First-principles data

[PBEsol + Boltzmann transport with a constant mean free path] Rh2Ga9 [P21/c, No. 14], crystal structure from r2SCAN, cell edges b, a, c in order of increasing length (remark: not checked against measurements): transverse ordinary magnetoresistance Δρ/ρ0 (three-axis mean, B × mean free path = 100 T·nm) = 3.8 %, transverse ordinary magnetoresistance Δρ/ρ0 (three-axis mean, B × mean free path = 1000 T·nm) = 69 %, three-axis-averaged longitudinal orbital magnetoresistance at Bλ = 100 T·nm = 1.9 %, three-axis-averaged longitudinal orbital magnetoresistance at Bλ = 1000 T·nm = 29 %
[r2SCAN + Boltzmann transport with a constant mean free path] Ni3Sn [Pmmn], r2SCAN structure, axes a < c < b (remark: not checked against measurements): transverse ordinary magnetoresistance Δρ/ρ0 (three-axis mean, B × mean free path = 100 T·nm) = 1.2 %, transverse ordinary magnetoresistance Δρ/ρ0 (three-axis mean, B × mean free path = 1000 T·nm) = 29 %, three-axis-averaged longitudinal orbital magnetoresistance at Bλ = 100 T·nm = 0.89 %, three-axis-averaged longitudinal orbital magnetoresistance at Bλ = 1000 T·nm = 18 %
[r2SCAN + Boltzmann transport with a constant mean free path] BaPb3 [R-3m, No. 166], crystal structure from r2SCAN (remark: not checked against measurements): transverse ordinary magnetoresistance Δρ/ρ0 (three-axis mean, B × mean free path = 100 T·nm) = 7.2 %, transverse ordinary magnetoresistance Δρ/ρ0 (three-axis mean, B × mean free path = 1000 T·nm) = 130 %, three-axis-averaged longitudinal orbital magnetoresistance at Bλ = 100 T·nm = 3.8 %, three-axis-averaged longitudinal orbital magnetoresistance at Bλ = 1000 T·nm = 47 %
[LAK + Boltzmann transport with a constant mean free path] RhSi [P21/c, No. 14], r2SCAN-optimized geometry with lattice parameters a < b < c (remark: not checked against measurements): transverse ordinary magnetoresistance Δρ/ρ0 (three-axis mean, B × mean free path = 100 T·nm) = 1.0 %, transverse ordinary magnetoresistance Δρ/ρ0 (three-axis mean, B × mean free path = 1000 T·nm) = 71 %, three-axis-averaged longitudinal orbital magnetoresistance at Bλ = 100 T·nm = 0.11 %, three-axis-averaged longitudinal orbital magnetoresistance at Bλ = 1000 T·nm = 2.5 %
[HSE06 + Boltzmann transport with a constant mean free path] ZrTi2Ni9 [R-3m, No. 166], crystal structure from r2SCAN (remark: not checked against measurements): transverse ordinary magnetoresistance Δρ/ρ0 (three-axis mean, B × mean free path = 100 T·nm) = 0.97 %, transverse ordinary magnetoresistance Δρ/ρ0 (three-axis mean, B × mean free path = 1000 T·nm) = 39 %, three-axis-averaged longitudinal orbital magnetoresistance at Bλ = 100 T·nm = 0.32 %, three-axis-averaged longitudinal orbital magnetoresistance at Bλ = 1000 T·nm = 11 %
[PBEsol + Boltzmann transport with a constant mean free path] Li2CdSn [Fm-3m], r2SCAN structure (remark: not checked against measurements; the lattice has imaginary phonons at 295 K in one or more functionals): transverse ordinary magnetoresistance Δρ/ρ0 (three-axis mean, B × mean free path = 100 T·nm) = 1.2 %, transverse ordinary magnetoresistance Δρ/ρ0 (three-axis mean, B × mean free path = 1000 T·nm) = 38 %, three-axis-averaged longitudinal orbital magnetoresistance at Bλ = 100 T·nm = 0.88 %, three-axis-averaged longitudinal orbital magnetoresistance at Bλ = 1000 T·nm = 17 %
[HSE06 + Boltzmann transport with a constant mean free path] BaSn [Cmcm, No. 63], r2SCAN-optimized geometry with lattice parameters c < a < b (remark: not checked against measurements): transverse ordinary magnetoresistance Δρ/ρ0 (three-axis mean, B × mean free path = 100 T·nm) = 2.1 %, transverse ordinary magnetoresistance Δρ/ρ0 (three-axis mean, B × mean free path = 1000 T·nm) = 110 %, three-axis-averaged longitudinal orbital magnetoresistance at Bλ = 100 T·nm = 0.28 %, three-axis-averaged longitudinal orbital magnetoresistance at Bλ = 1000 T·nm = 5.2 %
[HSE06 + Boltzmann transport with a constant mean free path] NaPd3H2 [Cmmm], r2SCAN structure, axes c < a < b (remark: not checked against measurements): transverse ordinary magnetoresistance Δρ/ρ0 (three-axis mean, B × mean free path = 100 T·nm) = 0.58 %, transverse ordinary magnetoresistance Δρ/ρ0 (three-axis mean, B × mean free path = 1000 T·nm) = 24 %, three-axis-averaged longitudinal orbital magnetoresistance at Bλ = 100 T·nm = 0.28 %, three-axis-averaged longitudinal orbital magnetoresistance at Bλ = 1000 T·nm = 8.9 %
[HSE06 + Boltzmann transport with a constant mean free path] Nb2Te3 [C2/m, No. 12], r²SCAN geometry, b < c < a setting (remark: not checked against measurements; without dispersion, so weakly bound layers or chains may lie too far apart): transverse ordinary magnetoresistance Δρ/ρ0 (three-axis mean, B × mean free path = 100 T·nm) = 3.8 %, transverse ordinary magnetoresistance Δρ/ρ0 (three-axis mean, B × mean free path = 1000 T·nm) = 88 %, three-axis-averaged longitudinal orbital magnetoresistance at Bλ = 100 T·nm = 2.6 %, three-axis-averaged longitudinal orbital magnetoresistance at Bλ = 1000 T·nm = 42 %
[r2SCAN + Boltzmann transport with a constant mean free path] TaMoN [P4/nmm], r2SCAN structure (remark: not checked against measurements; the lattice has imaginary phonons at 295 K in one or more functionals): transverse ordinary magnetoresistance Δρ/ρ0 (three-axis mean, B × mean free path = 100 T·nm) = 1.4 %, transverse ordinary magnetoresistance Δρ/ρ0 (three-axis mean, B × mean free path = 1000 T·nm) = 36 %, three-axis-averaged longitudinal orbital magnetoresistance at Bλ = 100 T·nm = 0.63 %, three-axis-averaged longitudinal orbital magnetoresistance at Bλ = 1000 T·nm = 6.6 %
[LAK + Boltzmann transport with a constant mean free path] MgCo6Ge6 [P6/mmm, No. 191], crystal structure from r2SCAN (remark: not checked against measurements): transverse ordinary magnetoresistance Δρ/ρ0 (three-axis mean, B × mean free path = 100 T·nm) = 1.9 %, transverse ordinary magnetoresistance Δρ/ρ0 (three-axis mean, B × mean free path = 1000 T·nm) = 32 %, three-axis-averaged longitudinal orbital magnetoresistance at Bλ = 100 T·nm = 1.0 %, three-axis-averaged longitudinal orbital magnetoresistance at Bλ = 1000 T·nm = 15 %
[r2SCAN + Boltzmann transport with a constant mean free path] NiPdTe [Pnma, No. 62], r²SCAN geometry, b < c < a setting (remark: not checked against measurements): transverse ordinary magnetoresistance Δρ/ρ0 (three-axis mean, B × mean free path = 100 T·nm) = 2.5 %, transverse ordinary magnetoresistance Δρ/ρ0 (three-axis mean, B × mean free path = 1000 T·nm) = 51 %, three-axis-averaged longitudinal orbital magnetoresistance at Bλ = 100 T·nm = 1.8 %, three-axis-averaged longitudinal orbital magnetoresistance at Bλ = 1000 T·nm = 32 %
[r2SCAN + Boltzmann transport with a constant mean free path] ZrCuSi [Pnma, No. 62], crystal structure from r2SCAN, cell edges b, a, c in order of increasing length (remark: not checked against measurements): transverse ordinary magnetoresistance Δρ/ρ0 (three-axis mean, B × mean free path = 100 T·nm) = 1.5 %, transverse ordinary magnetoresistance Δρ/ρ0 (three-axis mean, B × mean free path = 1000 T·nm) = 44 %, three-axis-averaged longitudinal orbital magnetoresistance at Bλ = 100 T·nm = 1.0 %, three-axis-averaged longitudinal orbital magnetoresistance at Bλ = 1000 T·nm = 26 %
[r2SCAN + Boltzmann transport with a constant mean free path] La3TiSb5 [P63/mcm], r2SCAN structure (remark: not checked against measurements; without dispersion, so weakly bound layers or chains may lie too far apart): transverse ordinary magnetoresistance Δρ/ρ0 (three-axis mean, B × mean free path = 100 T·nm) = 3.3 %, transverse ordinary magnetoresistance Δρ/ρ0 (three-axis mean, B × mean free path = 1000 T·nm) = 54 %, three-axis-averaged longitudinal orbital magnetoresistance at Bλ = 100 T·nm = 2.2 %, three-axis-averaged longitudinal orbital magnetoresistance at Bλ = 1000 T·nm = 30 %
[LAK + Boltzmann transport with a constant mean free path] L12 TiPd3 [Pm-3m], r2SCAN structure (remark: not checked against measurements): transverse ordinary magnetoresistance Δρ/ρ0 (three-axis mean, B × mean free path = 100 T·nm) = 0.66 %, transverse ordinary magnetoresistance Δρ/ρ0 (three-axis mean, B × mean free path = 1000 T·nm) = 36 %, three-axis-averaged longitudinal orbital magnetoresistance at Bλ = 100 T·nm = 0.11 %, three-axis-averaged longitudinal orbital magnetoresistance at Bλ = 1000 T·nm = 0.55 %
[PBEsol + Boltzmann transport with a constant mean free path] LuCuAs2 [P4/nmm, No. 129], crystal structure from r2SCAN (remark: not checked against measurements): transverse ordinary magnetoresistance Δρ/ρ0 (three-axis mean, B × mean free path = 100 T·nm) = 2.5 %, transverse ordinary magnetoresistance Δρ/ρ0 (three-axis mean, B × mean free path = 1000 T·nm) = 77 %, three-axis-averaged longitudinal orbital magnetoresistance at Bλ = 100 T·nm = 1.5 %, three-axis-averaged longitudinal orbital magnetoresistance at Bλ = 1000 T·nm = 19 %